Simulation summary

HSE06 on r2SCAN+rVV10 geometries run on R3c LiTaO3 with a 180° domain wall on (10-10), the X wall, at +3% biaxial strain across the polar axis (remark: not checked against measurements; the cell's two walls differ) finished: activation energy per unit area for moving the entire domain wall one step = 7.0 mJ/m²